Calculated properties

Task: estimate the DFT-PBEsol result for monoclinic GeSi2O6 (space group C2, No. 5) (-0.8% (100) biaxial strain).
Answer: effective mass of electrons 0.52 m₀

Q: What does rVV10 give for Hf3TiS8 (space group P-3m1) (remark: doubtful)?
A: The effective mass of electrons is 1.17 m₀.

Q: What does r²SCAN+rVV10 give for SnZr2SiO8 (space group Cmm2)?
A: The effective mass of electrons is 1.86 m₀.

Q: What does DFT (LDA) give for orthorhombic Pb3ZrTi2O9 (space group Pmm2, No. 25) ((010)-plane biaxial strain: +3%, cell clamped out of plane) (remark: doubtful)?
A: The effective mass of electrons is 1.09 m₀.

Task: estimate the DFT-PBE result for tetragonal NbNO (space group I41md, No. 109) (external pressure of 16 GPa).
Answer: effective mass of electrons 0.31 m₀

Task: estimate the DFT-PBEsol result for rhombohedral Mg2SnSiO6 (space group R3, No. 146) (-3% [0001] uniaxial strain).
Answer: effective mass of electrons 0.38 m₀

Q: What does PBE+D3(BJ) give for B2NP (space group P-6m2)?
A: The effective mass of electrons is 0.11 m₀.

Q: What does mBJ give for rhombohedral Hg3S2Se (space group R3, No. 146)?
A: The effective mass of electrons is 0.06 m₀.

Task: estimate the rev-vdW-DF2 result for rhombohedral Si2O3H2 (space group R-3, No. 148) (+2.4% [0001] uniaxial strain, lateral dimensions fixed).
Answer: effective mass of electrons 1.47 m₀

Q: What does PBE+D3(BJ) give for trigonal HfSn3S2Se6 (space group P3m1, No. 156) (-0.8% (0001) biaxial strain)?
A: The effective mass of electrons is 0.45 m₀.

Q: What does DFT (LDA) give for orthorhombic Ca2OF2 (space group Cmmm, No. 65)?
A: The effective mass of electrons is 0.60 m₀.

Task: estimate the rSCAN result for monoclinic HgZn5S6 (space group Pm, No. 6).
Answer: effective mass of electrons 0.18 m₀

Task: estimate the revPBE result for rhombohedral Li2VNbO6 (space group R3, No. 146) (remark: doubtful).
Answer: effective mass of electrons 2.65 m₀

Q: What does DFT-PBEsol give for tetragonal magnesium ditantalate (space group P42/mnm, No. 136) (+1.6% [001] uniaxial strain) (remark: doubtful: the k-points may have missed a band edge, or a crossing of bands)?
A: The effective mass of electrons is 1.36 m₀.

Q: What does DFT (LDA) give for monoclinic YSc3InN5 (space group Cm, No. 8) (+1.2% [010] uniaxial strain)?
A: The effective mass of electrons is 0.39 m₀.

Q: What does DFT-r2SCAN give for orthorhombic BaAg2SnS4 (space group I222, No. 23) (+0.5% (001) biaxial strain)?
A: The effective mass of electrons is 0.31 m₀.